DFT results

Q: What does DFT (r2SCAN) give for Ta3TiSi4 (tantalum titanium silicide) (Cmc21, #36)?
A: The average distance between Ta and its 7 nearest neighbours is 2.633 Å.

Q: What does r2SCAN+rVV10 give for CoTa2Se6 (cobalt tantalum selenide) (C2/m, #12)?
A: The average distance between Ta and its 7 nearest neighbours is 2.627 Å.